Computed values

When one He atom on free-standing monolayer hexagonal BN containing one divacancy is calculated with r2SCAN+rVV10, the zero-point correction to the energy relative to the free gas (at the transition state for passing through) is 0.075 eV.